Computed values

Pca2_1 HfO₂ (010) slab in vacuum (6 cation layers), bulk P along [001], HF surface density of 2 per 26 Å² on each of the two faces | r2SCAN+rVV10 (remark: not checked against measurements) | cation layer 1 effective coordination number (layers numbered from the surface, mean of top and bottom) 6.6 | cation layer 2 effective coordination number (layers numbered from the surface, mean of top and bottom) 6.8 | cation layer 3 effective coordination number (layers numbered from the surface, mean of top and bottom) 6.8
Pca2_1 ZrO₂ (111) slab in vacuum (2 cation layers), bulk P along [001], H₂O surface density of 4 per 46 Å² on each of the two faces | r2SCAN+rVV10 (remark: not checked against measurements) | effective coordination number in cation layer 1, counted from the positively polarized surface 6.4 | effective coordination number in cation layer 2, counted from the positively polarized surface 6.4
Pca2_1 Hf₀.₅Zr₀.₅O₂ (110) slab in vacuum (12 cation layers), [001] polar axis, Hf and Zr on alternating atomic planes, pristine surfaces | r2SCAN+rVV10 (remark: not checked against measurements) | cation layer 1 effective coordination number (layers numbered from the surface, mean of top and bottom) 5.3 | cation layer 2 effective coordination number (layers numbered from the surface, mean of top and bottom) 6.6 | cation layer 3 effective coordination number (layers numbered from the surface, mean of top and bottom) 6.9 | cation layer 4 effective coordination number (layers numbered from the surface, mean of top and bottom) 6.8 | cation layer 5 effective coordination number (layers numbered from the surface, mean of top and bottom) 6.8 | cation layer 6 effective coordination number (layers numbered from the surface, mean of top and bottom) 6.8